{"formula": "triclinic Ge3Si5C6", "sg": "P1, #1", "case": "boron replacing carbon (B_C) (site 6 of 6), substituted fraction x = 1/12", "xc": "r2SCAN", "density of states within about 0.4 eV of the Fermi energy [states/eV per atom]": 0.025}
{"formula": "Sr5Ga2Al3Sn", "sg": "P-6m2", "case": "Zn substituting for Ga, 1 in 6", "xc": "r2SCAN", "density of states within about 0.4 eV of the Fermi energy [states/eV per atom]": 0.348}
{"formula": "Pt5TlP", "sg": "P4/mmm", "xc": "r2SCAN", "density of states within about 0.4 eV of the Fermi energy [states/eV per atom]": 0.235}
{"formula": "Au3Ag2In", "sg": "P2/m", "xc": "PBEsol", "density of states within about 0.4 eV of the Fermi energy [states/eV per atom]": 0.301}
{"formula": "tetragonal Ti4MnAu3", "sg": "P4/mmm, #123", "case": "neutral titanium antisite on the gold site (Ti_Au) (13-fold site), supercell of 32 atoms", "xc": "r2SCAN", "density of states within about 0.4 eV of the Fermi energy [states/eV per atom]": 0.738, "spin polarisation near the Fermi level [%]": 14.84, "highest spin moment of any atom [Bohr magnetons]": 1.475}
{"formula": "hexagonal Rh3Co7", "sg": "P-6m2, #187", "xc": "WC", "density of states within about 0.4 eV of the Fermi energy [states/eV per atom]": 1.156, "spin polarisation near the Fermi level [%]": -22.41, "highest spin moment of any atom [Bohr magnetons]": 1.828}
{"formula": "Hf6InSb", "sg": "Pm-3", "case": "Sn substituting for Sb, 1 in 4", "xc": "r2SCAN", "density of states within about 0.4 eV of the Fermi energy [states/eV per atom]": 1.010}
{"formula": "Ba2AuZn3", "sg": "Fmmm", "case": "neutral Au vacancy, 36-atom cell", "xc": "HSE12s", "density of states within about 0.4 eV of the Fermi energy [states/eV per atom]": 0.659}
{"formula": "HfCoGe", "sg": "P4/nmm", "case": "Si substituting for Ge, 1 in 8", "xc": "r2SCAN", "density of states within about 0.4 eV of the Fermi energy [states/eV per atom]": 0.606}
{"formula": "tetragonal MgSn3", "sg": "I4/mmm, #139", "case": "neutral tin vacancy (V_Sn) (site 2 of 2), supercell of 32 atoms", "xc": "PBEsol", "density of states within about 0.4 eV of the Fermi energy [states/eV per atom]": 0.512}
{"formula": "rhombohedral MoAl5", "sg": "R-3c, #167", "case": "cadmium replacing molybdenum (Cd_Mo), substituted fraction x = 1/8", "xc": "HSE06", "density of states within about 0.4 eV of the Fermi energy [states/eV per atom]": 0.261}
{"formula": "In3SbTe6", "sg": "P21/m", "xc": "rVV10", "density of states within about 0.4 eV of the Fermi energy [states/eV per atom]": 0.252}
{"formula": "rhombohedral HfTi4C2N3", "sg": "R3m, #160", "case": "tin replacing titanium (Sn_Ti) (site 3 of 4), substituted fraction x = 1/16", "xc": "rev-vdW-DF2", "density of states within about 0.4 eV of the Fermi energy [states/eV per atom]": 0.339}
{"formula": "monoclinic NbPd5", "sg": "C2/m, #12", "case": "platinum replacing palladium (Pt_Pd) (site 2 of 3), with 20% platinum", "xc": "HSE06", "density of states within about 0.4 eV of the Fermi energy [states/eV per atom]": 0.563}
{"formula": "hexagonal Hf3Co2Cu3", "sg": "P-62m, #189", "xc": "HSE06", "density of states within about 0.4 eV of the Fermi energy [states/eV per atom]": 0.543}
{"formula": "VMoC", "sg": "P3m1", "case": "Re substituting for Mo, 11.1% Re", "xc": "optB86b-vdW", "density of states within about 0.4 eV of the Fermi energy [states/eV per atom]": 0.515}